Relaxed structures from a DFT study of a Ge vacancy near the interface of SiO2 on relaxed Si0.25Ge0.75(001)

They can include metastable forms and reference structures, such as a clean host or a free molecule. Learned potentials proposed many of the starting structures, and made any amorphous part.

A periodic cell (Ge69H4O72Si66, charge -2), relaxed in HSE06:
211
Lattice="11.2212 0 0 0 11.2212 0 0.0683 0.5976 30.4881" pbc="T T T"
O 10.627 5.481 0.141
O 11.154 0.323 0.371
O 3.619 11.204 0.359
Ge 6.722 1.173 0.517
O 5.355 9.303 0.464
Ge 1.673 7.446 0.588
Si 4.809 4.833 0.77
Si 6.693 6.39 0.788
Si 0.982 1.483 0.868
Si 10.1 10.397 0.888
Si 9.657 4.454 0.959
Si 5.872 8.395 1.741
Si 2.822 0.371 1.785
Ge 5.689 2.925 1.944
Ge 2.9 5.8 1.933
Ge 8.367 0.213 2.101
Ge 0.125 8.718 2.081
Ge 11.031 2.961 2.234
Ge 8.349 5.767 2.36
Ge 4.17 1.621 3.342
Ge 4.3 7.268 3.307
Ge 7.06 9.809 3.342
Ge 1.466 4.37 3.389
Ge 1.681 10.13 3.36
Ge 9.861 7.31 3.483
Ge 7.054 4.168 3.587
Ge 9.788 1.429 3.718
Ge 5.588 11.309 4.685
Si 2.78 2.93 4.826
Ge 5.58 5.73 4.808
Ge 0.034 5.789 4.796
Si 2.925 8.642 4.786
Si 8.508 8.678 4.892
Si 8.458 2.908 5.025
Ge 1.207 1.277 5.79
Ge 10.046 10.269 5.928
Si 4.142 4.352 6.144
Ge 7.084 7.176 6.119
Ge 6.976 1.49 6.217
Si 9.876 4.363 6.217
Ge 1.434 7.272 6.153
Si 4.247 9.984 6.181
Ge 2.777 0.195 7.447
Ge 0.093 2.869 7.434
Ge 5.556 2.976 7.545
Ge 2.8 5.778 7.545
Ge 5.652 8.585 7.533
Si 11.209 8.692 7.467
Ge 8.479 11.317 7.545
Ge 8.477 5.779 7.566
Ge 9.834 1.596 8.935
Ge 1.409 4.312 8.935
Ge 9.873 7.267 8.924
Ge 1.436 9.956 8.919
Ge 4.158 1.565 8.966
Ge 7.051 4.342 8.958
Ge 4.213 7.199 8.952
Ge 7.058 9.965 8.981
Ge 11.208 5.742 10.328
Ge 11.236 11.373 10.348
Si 2.831 2.998 10.366
Si 8.474 2.977 10.351
Ge 5.605 5.757 10.35
Si 2.837 8.594 10.351
Si 8.445 8.595 10.359
Ge 5.613 11.379 10.364
Ge 7.075 1.599 11.744
Si 9.816 4.348 11.737
Si 4.204 4.367 11.734
Ge 1.443 7.146 11.709
Ge 7.032 7.188 11.734
Si 4.222 9.965 11.724
Si 9.811 9.97 11.703
Ge 1.449 1.603 11.755
Ge 11.177 8.543 13.048
Ge 5.652 3.053 13.123
Ge 8.419 5.731 13.117
Ge 2.893 11.386 13.124
Ge 8.479 11.367 13.144
Ge 11.233 3.013 13.173
Ge 2.821 5.72 13.17
Ge 5.581 8.578 13.155
Ge 1.384 9.951 14.394
Ge 4.334 1.609 14.548
Ge 9.827 7.104 14.527
Ge 7.083 9.925 14.55
Ge 9.834 1.603 14.597
Ge 4.131 7.193 14.61
Ge 1.439 4.345 14.69
Ge 6.992 4.458 14.65
Si 8.505 8.538 15.918
Si 2.65 8.595 15.905
Ge 0.08 11.351 15.92
Si 2.876 2.876 16.012
Si 8.421 3.014 15.958
Ge 5.757 11.374 15.972
Ge 11.236 5.828 16.102
Ge 5.565 5.922 16.113
Ge 3.764 10.378 17.003
Si 2.039 0.868 17.093
Si 10.309 9.526 17.094
Si 0.82 7.838 17.248
Si 7.216 1.556 17.327
Si 4.263 4.293 17.344
Ge 9.902 4.207 17.445
Si 7.061 7.387 17.41
H 10.917 3.166 17.95
O 8.403 0.929 18.316
O 7.752 6.284 18.379
Si 5.539 2.67 18.508
O 3.314 5.066 18.49
O 6.49 8.534 18.465
H 3.959 10.026 18.479
O 9.895 9.971 18.637
O 1.855 0.827 18.761
O 4.365 1.602 18.946
O 1.002 7.694 18.907
Si 8.882 5.481 19.198
Si 9.005 11.093 19.377
O 0.908 5.202 19.638
Si 2.936 1.584 19.693
Si 2.402 4.621 19.746
O 9.945 6.568 19.789
O 2.305 3.043 19.872
O 6.171 3.186 19.912
Si 6.657 9.155 19.947
Si 0.324 6.676 19.963
O 7.713 10.368 20.04
O 9.954 0.609 20.495
O 8.142 4.8 20.484
O 5.216 9.69 20.493
Si 6.698 4.258 20.97
O 7.148 8.017 21.01
O 2.996 5.14 21.145
O 5.593 5.434 21.065
O 3.199 0.982 21.156
O 3.98 7.52 21.295
O 0.668 7.098 21.483
Si 4.228 5.981 21.713
Si 4.431 9.004 21.74
Si 10.57 11.474 21.959
O 3.141 9.843 22.209
O 10.095 9.957 22.206
O 0.963 11.477 22.176
O 6.851 3.488 22.37
Si 2.57 11.36 22.365
Si 6.943 8.013 22.617
O 5.548 8.807 22.923
O 9.931 1.242 23.061
Si 0.498 6.851 23.064
O 6.909 6.501 23.166
O 4.207 5.816 23.319
O 11.021 5.436 23.402
O 8.148 8.717 23.377
Si 9.682 9.129 23.514
O 10.726 7.939 23.694
O 3.1 0.675 23.797
O 1.915 6.959 23.818
Si 6.574 3.053 23.893
O 5.211 2.215 24.045
O 7.738 2.034 24.341
Si 9.344 1.939 24.394
O 9.917 3.422 24.468
Si 3.204 6.282 24.504
Si 10.151 4.982 24.691
Si 7.17 5.922 24.66
O 6.548 4.425 24.77
O 8.766 5.8 24.831
O 9.725 10.007 24.827
Si 4.098 1.381 24.869
O 2.815 4.992 25.374
O 3.932 7.373 25.437
O 9.756 1.157 25.744
O 3.231 2.441 25.71
O 6.524 6.986 25.702
O 4.772 11.564 25.923
O 10.975 5.221 26.044
Si 10.233 10.868 26.055
O 0.627 10.806 26.155
Si 3.244 3.869 26.447
Si 5.188 7.586 26.44
O 5.213 9.155 26.841
O 4.677 4.198 27.105
Si 4.529 10.588 27.217
O 9.606 10.242 27.402
O 2.922 10.468 27.385
Si 1.435 11.042 27.549
Si 10.745 5.121 27.64
O 2.21 3.828 27.654
O 5.015 6.713 27.783
O 1.325 1.39 27.863
O 9.239 5.606 27.992
O 10.959 3.583 28.141
Si 5.26 5.176 28.254
O 0.604 6.124 28.315
Si 1.178 2.883 28.44
O 6.823 4.781 28.355
O 5.103 11.156 28.627
O 0.662 10.21 28.694
Si 10.324 9.733 28.767
O 10.358 8.141 28.961
Si 8.085 5.445 29.118
Si 0.21 7.07 29.59
H 7.478 2.306 29.749
O 4.54 5.005 29.68
O 7.531 6.836 29.775
O 1.526 2.882 29.998
O 9.525 10.4 29.983
O 8.681 4.479 30.285
Si 5.147 11.353 30.278
H 2.745 9.027 30.47

A periodic cell (Ge69H4O72Si66, charge -2), relaxed in HSE06:
211
Lattice="11.2212 0 0 0 11.2212 0 0.0683 0.5976 30.4881" pbc="T T T"
O 10.715 5.306 0.186
O 11.146 0.3 0.35
O 3.69 11.218 0.305
O 5.364 9.248 0.411
Ge 6.8 1.119 0.563
Ge 1.711 7.366 0.575
Si 4.836 4.776 0.774
Si 6.715 6.34 0.785
Si 1.001 1.417 0.898
Si 10.152 10.327 0.88
Si 9.677 4.35 1.015
Si 2.843 0.269 1.741
Si 5.86 8.346 1.699
Ge 2.925 5.735 1.927
Ge 5.719 2.877 1.954
Ge 0.24 8.701 2.055
Ge 8.435 0.125 2.152
Ge 11.032 2.798 2.37
Ge 8.382 5.75 2.358
Ge 4.124 1.606 3.305
Ge 4.319 7.224 3.286
Ge 6.993 9.79 3.302
Ge 1.445 4.349 3.386
Ge 9.896 7.338 3.427
Ge 1.606 10.264 3.41
Ge 7.105 4.129 3.58
Ge 9.801 1.224 3.972
Ge 5.556 0.11 4.66
Si 2.94 8.677 4.655
Si 2.787 2.957 4.816
Ge 5.616 5.718 4.776
Ge 0.022 5.805 4.771
Si 8.458 8.667 4.809
Si 8.474 2.891 5.072
Ge 1.17 1.41 5.814
Si 9.774 10.344 5.848
Ge 1.466 7.324 6.037
Si 4.131 4.402 6.13
Ge 7.06 7.201 6.119
Si 4.205 9.999 6.129
Ge 6.895 1.554 6.212
Si 9.872 4.408 6.228
Ge 11.218 8.854 7.308
Ge 2.764 0.256 7.395
Ge 8.42 0.2 7.531
Ge 0.121 2.984 7.466
Ge 2.784 5.859 7.508
Ge 5.623 8.64 7.502
Ge 5.518 3.048 7.554
Ge 8.459 5.825 7.553
Ge 4.126 1.622 8.946
Ge 9.841 1.668 8.911
Ge 1.411 4.423 8.948
Ge 4.201 7.253 8.932
Ge 9.84 7.366 8.856
Ge 1.441 10.061 8.9
Ge 7.036 4.394 8.954
Ge 7.033 10.009 8.956
Ge 5.599 0.222 10.338
Ge 11.221 0.218 10.338
Si 8.465 3.028 10.334
Ge 5.588 5.81 10.338
Ge 11.198 5.861 10.297
Si 2.821 8.654 10.322
Si 8.429 8.657 10.338
Si 2.814 3.064 10.357
Ge 1.433 1.669 11.746
Ge 7.064 1.653 11.729
Si 4.193 4.42 11.727
Si 9.806 4.426 11.699
Ge 1.431 7.225 11.704
Ge 7.016 7.243 11.717
Si 4.209 10.023 11.7
Si 9.799 10.026 11.686
Ge 11.162 8.607 13.044
Ge 5.641 3.104 13.112
Ge 8.406 5.784 13.1
Ge 5.562 8.631 13.14
Ge 2.881 11.441 13.108
Ge 8.465 11.418 13.129
Ge 11.216 3.085 13.154
Ge 2.806 5.776 13.156
Ge 1.374 10.004 14.389
Ge 4.325 1.657 14.536
Ge 9.815 7.153 14.515
Ge 7.073 9.97 14.536
Ge 9.823 1.656 14.576
Ge 6.986 4.502 14.638
Ge 4.121 7.239 14.602
Ge 1.428 4.399 14.68
Si 8.41 3.052 15.948
Si 2.635 8.637 15.899
Si 8.489 8.58 15.911
Ge 0.065 11.402 15.911
Si 2.863 2.919 16
Ge 5.749 11.417 15.961
Ge 11.22 5.874 16.094
Ge 5.558 5.958 16.105
Ge 3.756 10.419 16.991
Si 2.026 0.907 17.082
Si 10.296 9.569 17.086
Si 7.213 1.589 17.324
Si 4.263 4.318 17.335
Si 0.805 7.876 17.252
Ge 9.896 4.238 17.433
Si 7.055 7.415 17.41
H 10.917 3.196 17.921
O 8.394 0.964 18.323
O 7.76 6.314 18.373
Si 5.528 2.687 18.5
O 3.329 5.086 18.495
O 6.478 8.548 18.473
H 3.955 10.068 18.466
O 9.88 10.005 18.629
O 1.842 0.851 18.748
O 4.356 1.613 18.929
O 0.981 7.715 18.91
Si 8.874 5.495 19.197
Si 8.988 11.118 19.382
O 0.914 5.208 19.6
Si 2.93 1.592 19.685
Si 2.407 4.632 19.739
O 9.944 6.565 19.804
O 2.311 3.054 19.867
O 6.142 3.2 19.912
Si 0.325 6.672 19.959
Si 6.645 9.169 19.956
O 7.691 10.392 20.032
O 9.93 0.609 20.518
O 8.124 4.804 20.471
O 5.199 9.691 20.501
Si 6.689 4.257 20.975
O 7.15 8.043 21.024
O 3.188 0.974 21.141
O 2.987 5.144 21.145
O 5.588 5.434 21.094
O 3.973 7.517 21.313
O 0.693 7.043 21.486
Si 4.216 5.978 21.731
Si 4.418 9.004 21.75
Si 10.558 11.45 21.973
O 3.123 9.84 22.208
O 10.122 9.916 22.195
O 0.951 11.487 22.172
O 6.858 3.466 22.364
Si 2.558 11.36 22.358
Si 6.941 8.036 22.633
O 5.535 8.814 22.934
O 9.902 1.18 23.096
Si 0.488 6.776 23.062
O 6.928 6.519 23.169
O 4.184 5.801 23.335
O 11.037 5.346 23.398
O 8.13 8.771 23.397
Si 9.693 9.09 23.502
O 10.654 7.83 23.64
O 3.09 0.674 23.787
Si 6.565 3.038 23.889
O 1.885 6.92 23.855
O 5.203 2.195 24.04
Si 9.327 1.88 24.435
O 7.727 2.03 24.361
O 9.95 3.343 24.529
Si 3.186 6.249 24.534
Si 7.175 5.901 24.65
O 6.518 4.419 24.748
Si 10.161 4.915 24.695
O 8.767 5.724 24.81
O 9.85 9.93 24.827
Si 4.094 1.356 24.867
O 2.808 4.955 25.404
O 3.932 7.332 25.463
O 3.235 2.406 25.727
O 6.539 6.963 25.7
O 9.695 1.059 25.776
O 4.766 11.52 25.902
O 10.977 5.199 26.045
Si 10.261 10.798 26.085
O 0.653 10.832 26.21
Si 3.251 3.83 26.474
Si 5.202 7.55 26.45
O 5.229 9.119 26.843
O 4.693 4.163 27.106
Si 4.555 10.56 27.216
O 9.646 10.103 27.404
O 2.953 10.433 27.426
Si 10.755 5.058 27.639
Si 1.463 10.999 27.612
O 2.241 3.772 27.699
O 5.056 6.671 27.792
O 1.377 1.331 27.992
O 9.252 5.529 28.01
O 10.974 3.512 28.106
Si 5.284 5.129 28.263
O 0.612 6.049 28.326
O 6.84 4.709 28.38
Si 1.19 2.848 28.492
O 5.176 11.148 28.597
O 0.685 10.109 28.712
Si 10.348 9.628 28.795
Si 8.105 5.371 29.142
O 10.371 8.042 29.052
Si 0.239 6.953 29.637
O 4.555 4.961 29.683
H 7.574 2.257 29.807
O 7.555 6.772 29.777
O 9.541 10.347 29.98
O 1.465 2.924 30.064
O 8.698 4.417 30.322
Si 5.207 11.322 30.253
H 2.781 8.923 30.42

A periodic cell (Ge69H4O72Si66, charge -3, net moment 1 μB), relaxed in HSE06:
211
Lattice="11.2212 0 0 0 11.2212 0 0.0683 0.5976 30.4881" pbc="T T T"
O 10.614 5.466 0.117
O 3.643 11.203 0.316
O 11.144 0.329 0.357
Ge 6.751 1.154 0.54
O 5.373 9.285 0.457
Ge 1.682 7.427 0.585
Si 4.821 4.811 0.781
Si 6.7 6.374 0.795
Si 1.013 1.444 0.883
Si 10.129 10.376 0.9
Si 9.665 4.436 0.961
Si 5.878 8.383 1.747
Si 2.82 0.264 1.773
Ge 2.914 5.788 1.93
Ge 5.685 2.899 1.961
Ge 8.404 0.202 2.128
Ge 0.192 8.727 2.088
Ge 11.056 2.952 2.224
Ge 8.358 5.753 2.366
Ge 4.122 1.595 3.321
Ge 4.304 7.26 3.314
Ge 1.463 4.377 3.392
Ge 7.06 9.813 3.35
Ge 9.872 7.326 3.457
Ge 1.578 10.262 3.454
Ge 7.05 4.161 3.595
Ge 9.82 1.46 3.743
Ge 5.569 0.096 4.677
Si 2.904 8.667 4.712
Si 2.747 2.911 4.826
Ge 5.566 5.718 4.802
Ge 0.025 5.804 4.794
Si 8.513 8.674 4.889
Si 8.461 2.924 5.034
Ge 1.107 1.29 5.782
Ge 10.065 10.267 5.924
Si 4.122 4.336 6.136
Ge 7.067 7.183 6.11
Ge 1.45 7.291 6.129
Ge 6.974 1.49 6.207
Si 9.871 4.387 6.234
Si 4.216 9.979 6.152
Ge 2.74 0.203 7.406
Ge 0.103 2.916 7.455
Ge 5.548 2.974 7.537
Ge 2.794 5.787 7.531
Ge 5.636 8.605 7.517
Si 11.209 8.685 7.46
Ge 8.488 11.325 7.533
Ge 8.459 5.798 7.565
Ge 4.131 1.563 8.943
Ge 9.828 1.621 8.928
Ge 4.208 7.209 8.941
Ge 9.865 7.276 8.923
Ge 1.429 9.963 8.909
Ge 7.04 4.347 8.953
Ge 1.401 4.35 8.953
Ge 7.051 9.98 8.968
Ge 5.595 5.764 10.343
Ge 11.199 5.766 10.342
Si 2.832 8.604 10.345
Ge 11.226 11.385 10.335
Si 2.824 3.01 10.358
Si 8.465 2.986 10.352
Si 8.436 8.61 10.352
Ge 5.598 11.391 10.35
Ge 1.442 1.611 11.746
Ge 7.06 1.609 11.739
Si 4.196 4.376 11.732
Si 9.808 4.357 11.738
Ge 1.435 7.167 11.715
Ge 7.025 7.196 11.727
Si 4.217 9.974 11.719
Si 9.803 9.984 11.698
Ge 5.643 3.064 13.123
Ge 8.412 5.74 13.116
Ge 11.169 8.563 13.05
Ge 2.886 11.395 13.119
Ge 8.47 11.378 13.14
Ge 11.227 3.019 13.171
Ge 2.814 5.73 13.168
Ge 5.575 8.585 13.151
Ge 1.377 9.965 14.398
Ge 4.326 1.618 14.547
Ge 9.821 7.115 14.525
Ge 7.078 9.931 14.547
Ge 9.828 1.61 14.595
Ge 4.126 7.201 14.609
Ge 1.434 4.352 14.688
Ge 6.986 4.466 14.651
Si 8.499 8.546 15.921
Si 2.644 8.603 15.905
Ge 0.074 11.362 15.927
Si 2.869 2.883 16.016
Si 8.414 3.02 15.957
Ge 5.751 11.38 15.971
Ge 11.231 5.837 16.099
Ge 5.56 5.931 16.116
Ge 3.758 10.385 17.006
Si 2.032 0.875 17.099
Si 10.306 9.531 17.095
Si 7.213 1.558 17.326
Si 4.261 4.298 17.345
Si 0.815 7.843 17.251
Ge 9.898 4.214 17.441
Si 7.057 7.393 17.413
H 10.912 3.177 17.956
O 8.397 0.933 18.326
O 7.751 6.296 18.391
Si 5.538 2.674 18.503
O 3.317 5.064 18.505
O 6.487 8.539 18.473
H 3.95 10.036 18.484
O 9.889 9.97 18.643
O 1.853 0.831 18.771
O 1 7.695 18.913
O 4.364 1.608 18.953
Si 8.882 5.484 19.198
Si 9.003 11.095 19.38
O 0.91 5.202 19.648
Si 2.937 1.585 19.7
Si 2.403 4.62 19.757
O 9.946 6.566 19.799
O 2.305 3.042 19.892
O 6.171 3.188 19.91
Si 0.324 6.677 19.967
Si 6.658 9.156 19.954
O 7.712 10.371 20.051
O 9.955 0.604 20.5
O 8.143 4.801 20.486
O 5.218 9.69 20.506
Si 6.702 4.254 20.97
O 7.151 8.019 21.017
O 5.594 5.428 21.075
O 3.205 0.976 21.16
O 2.996 5.14 21.157
O 3.986 7.516 21.307
O 0.669 7.097 21.489
Si 4.231 5.976 21.723
Si 4.436 9.001 21.751
Si 10.574 11.466 21.962
O 3.145 9.838 22.219
O 10.103 9.948 22.211
O 0.967 11.472 22.177
O 6.858 3.476 22.367
Si 2.574 11.356 22.37
Si 6.949 8.011 22.624
O 5.553 8.804 22.933
O 9.935 1.232 23.063
Si 0.501 6.844 23.07
O 6.917 6.497 23.168
O 4.212 5.809 23.329
O 11.024 5.428 23.405
O 8.155 8.717 23.384
Si 9.69 9.125 23.523
O 10.73 7.932 23.702
O 3.103 0.673 23.8
O 1.919 6.95 23.821
Si 6.58 3.043 23.891
O 5.214 2.208 24.04
O 7.74 2.019 24.34
Si 9.347 1.929 24.397
O 9.909 3.415 24.457
Si 3.205 6.271 24.515
Si 10.154 4.971 24.695
Si 7.177 5.914 24.662
O 6.559 4.415 24.765
O 8.772 5.796 24.832
O 9.738 10.004 24.834
Si 4.105 1.375 24.873
O 2.813 4.98 25.378
O 3.934 7.362 25.445
O 9.766 1.151 25.746
O 3.242 2.436 25.712
O 6.526 6.977 25.699
O 4.785 11.556 25.917
O 10.979 5.195 26.046
Si 10.249 10.863 26.066
O 0.643 10.803 26.157
Si 5.193 7.576 26.446
Si 3.25 3.862 26.458
O 5.224 9.146 26.83
O 4.685 4.198 27.099
Si 4.549 10.583 27.221
O 9.622 10.239 27.409
O 2.94 10.466 27.382
Si 10.751 5.102 27.647
Si 1.452 11.037 27.555
O 2.22 3.818 27.664
O 5.025 6.705 27.786
O 1.341 1.385 27.858
O 9.243 5.584 27.986
O 10.97 3.565 28.144
O 6.834 4.769 28.345
Si 5.272 5.165 28.262
O 0.612 6.107 28.306
Si 1.19 2.871 28.458
O 5.144 11.144 28.616
O 0.677 10.203 28.694
Si 10.34 9.722 28.778
O 10.38 8.129 28.941
Si 8.093 5.43 29.123
Si 0.226 7.055 29.589
O 4.553 4.989 29.681
H 7.497 2.293 29.766
O 7.533 6.819 29.772
O 1.542 2.866 30.009
O 9.538 10.384 29.991
O 8.685 4.461 30.285
Si 5.175 11.341 30.279
H 2.755 8.993 30.445

A periodic cell (Ge69H4O72Si66, charge -3, net moment 1 μB), relaxed in HSE06:
211
Lattice="11.2212 0 0 0 11.2212 0 0.0683 0.5976 30.4881" pbc="T T T"
O 10.552 5.554 0.093
O 11.16 0.321 0.372
O 3.615 11.156 0.42
O 5.381 9.284 0.474
Ge 6.732 1.166 0.562
Ge 1.684 7.43 0.561
Si 4.821 4.823 0.775
Si 6.699 6.382 0.786
Si 0.998 1.476 0.868
Si 9.651 4.479 0.93
Si 10.118 10.385 0.896
Si 2.808 0.35 1.841
Si 5.896 8.379 1.759
Ge 2.913 5.791 1.923
Ge 5.669 2.914 1.976
Ge 0.141 8.684 2.05
Ge 8.414 0.216 2.132
Ge 11.07 3.04 2.157
Ge 8.335 5.742 2.367
Ge 4.321 7.245 3.317
Ge 4.121 1.648 3.39
Ge 1.511 4.353 3.41
Ge 7.073 9.823 3.357
Ge 1.609 10.109 3.396
Ge 9.876 7.279 3.462
Ge 7.03 4.17 3.62
Ge 9.861 1.554 3.661
Ge 5.574 0.097 4.688
Si 2.93 8.624 4.748
Ge 5.536 5.686 4.829
Ge 0.045 5.767 4.798
Si 2.575 2.766 4.932
Si 8.507 8.63 4.871
Si 8.484 2.93 5.008
Ge 0.541 0.543 5.089
Si 4.065 4.257 6.097
Ge 7.067 7.151 6.119
Ge 10.013 10.076 6.093
Ge 7.011 1.479 6.195
Si 9.939 4.314 6.244
Ge 1.466 7.24 6.153
Si 4.189 10.011 6.161
Ge 0.278 2.748 7.347
Ge 2.618 0.267 7.364
Ge 5.542 2.945 7.514
Ge 2.809 5.725 7.542
Ge 5.626 8.601 7.526
Ge 8.486 5.743 7.565
Si 0.032 8.597 7.552
Ge 8.507 11.349 7.58
Ge 4.114 1.534 8.924
Ge 9.899 1.646 8.922
Ge 1.375 4.297 8.938
Ge 7.038 4.311 8.944
Ge 4.207 7.181 8.938
Ge 1.453 9.957 8.938
Ge 9.858 7.215 8.961
Ge 7.058 9.966 8.97
Si 8.474 2.96 10.347
Ge 5.604 5.742 10.341
Ge 5.598 11.378 10.348
Si 2.833 2.999 10.353
Ge 11.211 5.724 10.362
Si 2.844 8.576 10.36
Si 8.437 8.59 10.362
Ge 11.225 11.364 10.353
Ge 1.456 1.595 11.746
Ge 7.066 1.592 11.74
Si 9.808 4.329 11.746
Si 4.201 4.356 11.734
Ge 1.443 7.141 11.726
Ge 7.027 7.173 11.732
Si 4.228 9.954 11.723
Si 9.805 9.964 11.709
Ge 5.648 3.048 13.128
Ge 8.418 5.721 13.122
Ge 11.176 8.543 13.057
Ge 2.896 11.379 13.122
Ge 8.47 11.361 13.146
Ge 11.236 2.997 13.175
Ge 2.823 5.707 13.178
Ge 5.583 8.567 13.157
Ge 1.384 9.951 14.4
Ge 9.827 7.097 14.531
Ge 4.33 1.604 14.553
Ge 9.833 1.594 14.6
Ge 4.13 7.186 14.614
Ge 7.081 9.916 14.556
Ge 1.44 4.332 14.696
Ge 6.988 4.452 14.657
Si 8.506 8.532 15.924
Si 2.652 8.592 15.908
Ge 0.083 11.35 15.932
Si 2.874 2.868 16.026
Si 8.421 3.008 15.962
Ge 5.754 11.367 15.978
Ge 11.238 5.821 16.105
Ge 5.565 5.921 16.124
Ge 3.762 10.373 17.015
Si 2.039 0.863 17.112
Si 10.314 9.518 17.095
Si 0.823 7.831 17.248
Si 7.216 1.549 17.328
Si 4.263 4.29 17.353
Si 7.062 7.385 17.418
Ge 9.902 4.205 17.451
H 10.912 3.169 17.974
O 8.403 0.923 18.325
O 7.751 6.289 18.401
Si 5.545 2.67 18.511
O 3.315 5.058 18.51
O 6.496 8.538 18.475
H 3.958 10.021 18.492
O 9.9 9.961 18.643
O 1.861 0.826 18.785
O 1.009 7.69 18.911
O 4.372 1.608 18.968
Si 8.888 5.482 19.205
Si 9.016 11.089 19.377
Si 2.943 1.586 19.711
O 0.912 5.204 19.671
Si 2.406 4.621 19.766
O 9.95 6.57 19.801
O 2.307 3.043 19.905
O 6.185 3.188 19.914
Si 0.328 6.684 19.972
Si 6.669 9.156 19.955
O 7.729 10.365 20.057
O 9.974 0.608 20.487
O 8.154 4.803 20.498
O 5.231 9.697 20.508
Si 6.708 4.258 20.974
O 7.155 8.013 21.017
O 5.601 5.433 21.071
O 3.213 0.983 21.174
O 3.004 5.146 21.163
O 3.997 7.524 21.303
O 0.667 7.129 21.489
Si 4.24 5.984 21.722
Si 4.447 9.007 21.751
Si 10.585 11.478 21.954
O 3.156 9.842 22.224
O 10.094 9.968 22.209
O 0.976 11.47 22.187
O 6.854 3.487 22.375
Si 2.584 11.358 22.38
Si 6.954 8.007 22.623
O 5.564 8.809 22.934
O 9.947 1.26 23.043
Si 0.511 6.885 23.072
O 6.912 6.497 23.175
O 4.223 5.825 23.329
O 11.024 5.475 23.406
O 8.168 8.698 23.38
Si 9.69 9.148 23.524
O 10.761 7.984 23.722
O 3.116 0.67 23.813
O 1.934 6.978 23.812
Si 6.588 3.053 23.899
O 5.226 2.213 24.056
O 7.752 2.028 24.337
Si 9.36 1.958 24.375
O 9.903 3.451 24.421
Si 3.215 6.297 24.509
Si 10.155 5.001 24.688
Si 7.178 5.928 24.672
O 6.572 4.424 24.778
O 8.775 5.827 24.843
O 9.695 10.045 24.825
Si 4.11 1.386 24.885
O 2.815 5.008 25.371
O 3.94 7.39 25.442
O 9.802 1.196 25.726
O 3.236 2.458 25.7
O 6.525 6.993 25.709
O 10.984 5.197 26.042
Si 10.241 10.896 26.047
O 4.784 11.582 25.951
O 0.633 10.789 26.132
Si 3.247 3.883 26.445
Si 5.192 7.598 26.453
O 5.224 9.166 26.854
O 4.681 4.212 27.092
Si 4.535 10.598 27.244
O 9.605 10.303 27.399
O 2.925 10.467 27.369
Si 1.441 11.051 27.525
O 2.213 3.842 27.648
Si 10.749 5.115 27.641
O 1.332 1.405 27.795
O 5.01 6.719 27.788
O 9.24 5.602 27.969
O 10.968 3.581 28.152
O 6.831 4.793 28.325
Si 5.266 5.179 28.255
O 0.606 6.121 28.303
Si 1.191 2.878 28.43
O 0.664 10.252 28.685
O 5.085 11.16 28.66
Si 10.329 9.765 28.756
O 10.381 8.169 28.881
Si 8.088 5.451 29.104
Si 0.208 7.097 29.559
O 4.556 4.989 29.677
H 7.461 2.287 29.771
O 7.533 6.839 29.762
O 1.57 2.829 29.974
O 9.53 10.4 29.984
O 8.679 4.478 30.262
Si 5.147 11.343 30.326
H 2.734 9.028 30.432
